Computed values

## reaction Mo(CH2CHCH2)Cp(CO)2* → Mo(CH2CHCH)Cp(CO)2* + H* on Mo(110) precovered with 4.6 O per nm², cell cross-section 1.75 nm^2
RPBE//rev-vdW-DF2 results
activation barrier from the adsorbed reactant: 0.55 eV
energy of the transition state less that on the clean surface, both relative to the gas: 0.26 eV

## Ga3AlP4 (P-43m, #215), Ga-site Mg (MgGa), ordered alloy, chemical potentials referenced to the elemental phases
r²SCAN with HSE06 band edges results
remark: not checked against measurements
formation energy with Fermi level in mid gap: 0.12 eV
most stable charge with Fermi level in mid gap: -1 e

## GeS2 (amorphous), reaction Ge-S + HCl → Ge-Cl + H-S of one molecule with one Ge-S bond, single typical site: bond length 2.27 Å, Ge under attack with 4 S neighbors, departing S with 2 Ge neighbors and a bond angle of 82°
rev-vdW-DF2 on r²SCAN+rVV10 geometries results
remark: the same calculation in r2SCAN+rVV10 missed its lab check on reaction energies; a learned potential made the glass
reaction energy (from the free gas and the empty glass, negative if favourable): -0.16 eV

## rutile GeO2 (P42/mnm), Si on Ge's site next to interstitial H, charge +1, Cs symmetry, local vibrational mode: the highest of 4, mainly a stretch of O-H
PBEsol at r²SCAN's lattice results
remark: rough, as the stretch pulls hard on its neighbours
harmonic wavenumber: 3011 cm-1

## amorphous In-Ga-Zn oxide (In:Ga:Zn = 1:3:6), Zn atom (bonded to 4 O; 3.54 Å from the defect) at an O vacancy holding one H (charge -1; as H on metal; the missing O was bonded to 1 In, 1 Ga and 2 Zn; nearest metals Zn at 1.9 Å, Zn at 2.0 Å, Ga at 2.0 Å, In at 2.2 Å and Zn at 2.8 Å)
DFT-r2SCAN results
remark: not checked against measurements; a learned potential made the glass; it may ionize in a larger cell; metals trap two of the electrons, and in HSE06 such forms are almost never as stable as charge +1; without the cell's charged background, about 0.2 eV higher per unit of positive charge; with the core hole its sign may differ
initial-state Zn 1s binding-energy shift (relative to its element's mean in the defect-free film): -0.33 eV
initial-state Zn 1s binding-energy shift (relative to the same atom without the defect): -0.07 eV

## P21/c Hf0.5Zr0.5O2 with 6.25% of the cations replaced by Sr and 12.5% by Ta, no applied stress, one SQS realization with cell contents Hf13Zr13Ta4Sr2O64
DFT-r2SCAN results
remark: not checked against measurements
energy relative to the polar Pca21 phase: -62.4 meV per formula unit

## monoclinic HfO2 (P21/c), Al on Hf's site next to La on Hf's site, charge -1, spin 1/2, about C1 symmetry, nucleus: O with 1 O at 2.11 Å and 3 Hf at 2.12 to 2.15 Å, 2.11 Å from the atom with the most spin
PBEsol on HSE06 geometries results
remark: this charge is never the stable one
isotropic ¹⁷O hyperfine coupling a: -52.6 MHz
axial ¹⁷O hyperfine coupling b (A∥ = a + 2b): -70.3 MHz
quadrupole coupling eQVzz/h of ¹⁷O: -5.61 MHz
net spin on the atom (in its Voronoi cell): 0.439 electrons

## CH3OH(ads) → CH3(ads) + OH(ads) on Ru(10-15) at an acac precoverage of 1.8 nm⁻², 1.69 nm² cell, acac: acetylacetonate
r²SCAN+rVV10//rev-vdW-DF2 results
remark: not checked against measurements
reaction energy (each species adsorbed separately): -1.13 eV

## fluorinated bixbyite In2O3(111) with 3.4 F/nm², ligand transfer F* + SiCl4 → Cl* + SiFCl3, which hands Cl to a top In atom (originally bonded to 3 O and 3 F), 1.78 nm^2 surface supercell
ωB97M-V//r²SCAN+rVV10 results
remark: r2SCAN+rVV10 missed its lab check on barriers; the reagent may bind far more strongly at the surface's O
activation barrier (from the adsorbed state): 0.76 eV
overall barrier (largest rise from any state to a later one, desorption included): 0.76 eV

## Rh(cyclo[CCH2CH2CHCHCH2CH2CH])(EtCp) at Rh(100)
rev-vdW-DF2 results
remark: an adsorbate's ring lies on the surface, and has nearly left its metal; some starts fell apart, so it may be short-lived
shortest bond from adsorbate Rh to surface Rh: 2.64 Å
shortest bond from adsorbate C to surface Rh: 2.03 Å
shortest bond from adsorbate H to surface Rh: 1.97 Å
longest C-C bond length within the adsorbate: 1.55 Å
longest Rh-C bond length within the adsorbate: 2.49 Å
C-H bond length within the adsorbate: 1.14 Å

## amorphous indium-zinc oxide (2:1 In:Zn), hydroxyl's H at interstitial H (charge -1; with two electrons trapped on metals)
LAK on r²SCAN geometries results
remark: such values missed their lab check, which had only other elements; a learned potential made the glass; most sites may ionize in a larger cell; some sites aren't minima in HSE06; most sites include a lasting rearrangement of the glass; most sites are probably less stable than at charge +1
size of the quadrupole coupling C_Q of ²H (mean over the 6 sites where its O is bonded to 3 In): 0.231 MHz
size of the quadrupole coupling C_Q of ²H (mean over the 3 sites where its O is bonded to 1 In and 1 Zn): 0.220 MHz
size of the quadrupole coupling C_Q of ²H (mean over the 9 sites where its O is bonded to 1 In and 2 Zn): 0.259 MHz

## slab model of the orthorhombic Pca21 HfO2 (010) surface (free-standing, 6 cation layers), c-polar, 2×1 surface cell (53 Å²), clean faces, 2 Al_Hf + 1 V_O, in the middle of the film
PBEsol on r²SCAN+rVV10 geometries results
remark: not checked against measurements; the doped film is only metastable; its sign can depend on which middle layer the dopants took
change on doping in the vacuum-level step (face with the higher vacuum level before doping minus face with the lower vacuum level before doping): 0.23 eV

## SiO2(101) (α-cristobalite, 4.9 single silanols/nm²), reaction O-Ta(NMe2)4* + N2H4 → O-Ta(NMe2)3(NHNH2)* + HNMe2 (co-reactant's ligand exchange; following O-H* + Ta(NMe2)5 → O-Ta(NMe2)4* + HNMe2; the grafted Ta is bonded to one O of the surface), slab area 1.63 nm² per cell
r²SCAN+rVV10 results
length of the new Ta-N bond in the product: 2.08 Å
length of the new H-O bond in the product: 0.98 Å

## amorphous indium-zinc oxide (1:3 In:Zn), In atom (with a share of the trapped electrons; neighbours O at 2.19, 2.24, 2.24 and 2.34 Å; nearest metal Zn at 2.78 Å; 2.46 Å from the defect) at interstitial H (charge -1; as a hydroxyl; nearest metals In at 2.5 Å, Zn at 2.5 Å, Zn at 2.6 Å, Zn at 2.6 Å and Zn at 2.7 Å)
DFT-r2SCAN results
remark: a learned potential made the glass; it may ionize in a larger cell; metals trap two of the electrons, and in HSE06 such forms are almost never as stable as charge +1; includes a lasting rearrangement of the glass
gain of s electrons in the atom's sphere (relative to the same atom without the defect): 0.20

## monoclinic ZrO2 (P21/c), Ge on Zr's site next to N on O's site, charge 0, spin 1/2, on the O site with 3 Zr at a mean 2.09 Å, about C1 symmetry, nucleus: O with 3 Zr at 2.03 to 2.17 Å, 3.01 Å from the atom with the most spin
r²SCAN on HSE06 geometries results
remark: this charge is never the stable one; in a test radical the isotropic part was over 25% off the all-electron value
isotropic ¹⁷O hyperfine coupling a: -5.55 MHz
axial ¹⁷O hyperfine coupling b (A∥ = a + 2b): -3.51 MHz

## In at the Rh(111)/TiN(111) coincidence interface with Ti-terminated TiN, Γ = 1/1.00 atoms/nm², 16:13 interface supercell, twisted by 13.9°, TiN lattice strained -0.4% and -0.4%
DFT-PBEsol results
remark: the same calculation in r2SCAN missed its lab check; an idealized interface, with no sites tried inside the TiN; the conductor would break within itself first
Rice-Wang change in the work of separation per solute atom (negative if embrittling) (solute on the TiN fracture surface): 0.02 eV

## conversion of surface-bound SiH3N(C(CH3)(NCH(CH3)2))(CH(CH3)2) to surface-bound SiH2N(C(CH3)(NCH(CH3)2))(CH(CH3)2) plus one hydrogen adatom on the cobalt/silicon-terminated (110) face of CoSi2
RPBE//rev-vdW-DF2 results
remark: not checked against measurements; a lower, chelated state may have been missed
reaction energy (each species adsorbed separately): -1.52 eV

## gaseous WS3, name: tungsten trisulfide
binary-encounter-Bethe (BEB) theory on G0W0 levels//ωB97X-D3(BJ) results
remark: not checked against measurements
total electron-impact ionization cross section at 70 eV: 17.4 Å²
total electron-impact ionization cross section at 100 eV: 16.2 Å²
total electron-impact ionization cross section at 200 eV: 12.1 Å²
total electron-impact ionization cross section at 500 eV: 6.77 Å²
total electron-impact ionization cross section at 1000 eV: 4.03 Å²

## heavily doped InGaZnO4 (R3m) in which 3.1×10²¹ lead atoms per cm³ replace 25% of the gallium atoms, gallium and zinc occupying different crystal layers, neutral dopant superlattice, r2SCAN cell parameters of the undoped host, SOC excluded
HSE06 on r²SCAN geometries results
remark: not checked against measurements; unreliable, as the coarse k-mesh may polarize the carriers falsely; its carriers are neither clearly free nor bound
spin splitting of the valence band edge (minority minus majority): 0.039 eV

## Nb4N3 (I4/mmm), dissolved Fe, rich limits set by the pure elements or spontaneous vacancies, ignoring other compounds
PBEsol on r²SCAN geometries results
remark: not checked against measurements
equilibrium activation energy of diffusion as an interstitial, from its most stable site (Nb-rich): 3.71 eV
equilibrium activation energy of diffusion as an interstitial, from its most stable site (N-rich): 5.75 eV

## cleavage of the Si–O bond by aqueous F⁻ in the SiF3-OSiH3 cluster model of SiO2, 4 additional explicit water molecules, 1 M etchant, associative mechanism
DLPNO-CCSD(T)/CBS//B3LYP-D4 plus ωB97M-V/SMD solvation results
remark: this method missed its lab check; the change with temperature is unreliable
log10 of the Eyring rate per bond in s⁻¹ (80 °C, 1 mol/L of etchant): 5.8

## 2H-AlN, C–Ga complex (CN–GaAl), charge 0, spin 1/2, about C1 symmetry, nucleus: Al with 3 N at 1.87 to 1.92 Å and 1 C at 1.95 Å, 1.95 Å from the atom with the most spin
PBEsol on HSE06 geometries results
remark: the isotropic part lacks core polarization
isotropic ²⁷Al hyperfine coupling a: -2.81 MHz
axial ²⁷Al hyperfine coupling b (A∥ = a + 2b): 6.05 MHz

## MFM capacitor at V = 0 (film: Pca21 ZrO2 (001), both electrodes: Mo (110)), 8 cation planes thick, bcc Mo strained to fit the film, abrupt single-domain model, polarization counted from cubic fluorite, with 1/2 O added and 1/2 H added for each outermost cation at its top interface, polarized away from the top interface
r²SCAN+rVV10 results
remark: not checked against measurements; includes any change in the interface's reconstruction
energy change from the stoichiometric interface (relative to O2 and H2 at 0 K, uncorrected): -4.62 eV per OH added

## hydroxylated β-Ga2O3(010), with 5.8 terminal OH and 5.8 bridging OH per nm², adsorbed product of the step O-H* + GaEt3 → O-GaEt2* + C2H6, coverage 0.73 per nm²
r²SCAN on r²SCAN+rVV10 geometries results
remark: the product may have lower forms
shift of the vacuum level by the adsorbate (relative to the adsorbate-free surface): -0.14 eV

## amorphous indium gallium zinc oxide with an atomic ratio of In:Ga:Zn = 1:2:1, Ga atom (bonded to 4 O; 3.50 Å from the defect) at an O vacancy holding one H (charge -1; as H on metal; the missing O was bonded to 1 In, 1 Ga and 1 Zn; nearest metals In at 1.6 Å, Zn at 1.9 Å, Ga at 2.1 Å, Ga at 3.1 Å and Ga at 3.3 Å)
LAK on r²SCAN geometries results
remark: such values missed their lab check; a learned potential made the glass; it may ionize in a larger cell; metals trap two of the electrons, and in HSE06 such forms are almost never as stable as charge +1; includes a lasting rearrangement of the glass; the sign means little, as η is near 1
quadrupole coupling C_Q of ⁷¹Ga: 13.5 MHz

## diffusion of the pair of substitutional Ge and a vacancy on Ni sites along the Σ5 (310)[001] symmetric tilt grain boundary in CsCl-type NiAl
RPBE results
remark: not checked against measurements; a path might leave an antisite behind; a lower path may exist
migration barrier (along [1-30]): 3.69 eV
migration barrier in the easiest direction minus the bulk's: -1.40 eV
migration barrier in the easiest direction minus the bulk's, plus the segregation energy: -3.13 eV

## corundum (Al2O3), Y–H complex (Y_Al–H_i), minimum-energy configuration at every charge state
DD-r²SCAN results
remark: not checked against measurements
lowest principal value of the elastic dipole (positive if it expands the crystal) (charge -1, Fermi level at the valence band top): 17.8 eV
middle principal value of the elastic dipole (positive if it expands the crystal) (charge -1, Fermi level at the valence band top): 38.9 eV
highest principal value of the elastic dipole (positive if it expands the crystal) (charge -1, Fermi level at the valence band top): 38.9 eV

## the gas-phase protolysis RuF5 + HI → RuF4I + HF
PW6B95-D3(BJ)//ωB97X-D3(BJ) results
remark: the same calculation in ωB97M-V missed its lab check on activation energies
activation enthalpy at 298 K (from separated reactants, quartet path): -56.7 kJ/mol

## SiC (P63mc, #186), Si-site W impurity at the basal 90° Shockley partial dislocation with C core, 4H polytype, Burgers vector 1/3⟨1-100⟩, line along ⟨11-20⟩, glide plane (0001), core structure: glide set, with the single-period reconstruction, one defect per 12.3 Å of line
HSE06 on r²SCAN geometries results
remark: the same calculation in r2SCAN missed its lab check in Si; the clean core has a lower form, which was corrected for
binding energy to the dislocation (positive if they attract, Fermi level at mid-gap, charge 0 at the core and +1 in the bulk): 2.46 eV
binding energy to the dislocation (positive if they attract, charge +2): 1.47 eV
binding energy to the dislocation (positive if they attract, charge +1): 1.67 eV
binding energy to the dislocation (positive if they attract, charge 0): 2.59 eV

## amorphous indium-gallium oxide (1:5 In:Ga), O atom (bonded to 1 In and 3 Ga at 1.89 to 2.20 Å), undefected host, quenched structure no. 4
DFT-r2SCAN results
remark: such values missed their lab check; a learned potential made the glass
quadrupole coupling C_Q of ¹⁷O: 3.60 MHz
field-gradient asymmetry η: 0.62

## pristine W(110), surface W atom (bonded to 10 W, and to Cl of the adsorbate; level with the adsorbate-free surface's top heavy atom; one of 3 alike) beside the adsorbed product of the step SiCl4 → SiCl3* + Cl*, adsorbed at a surface density of 0.88 × 10¹⁴ per cm²
PBEsol ΔSCF on r²SCAN+rVV10 geometries results
remark: its lab check passed, but had no case like this; the product may have lower forms
core-level W 4f7/2 binding energy (from the Fermi level, calibrated to one measured line): 31.26 eV
core-level W 4f7/2 binding-energy shift (relative to the substrate's own line): -0.13 eV

## cassiterite (SnO2), Zn–vacancy complex (ZnSn–VO), charge +1, spin 1/2, about Cs symmetry, nucleus: Sn with 5 O at 1.95 to 2.04 Å, 3.93 Å from the atom with the most spin
DD-PBE0 on HSE06 geometries results
net spin on the atom (in its Voronoi cell): 0.000 electrons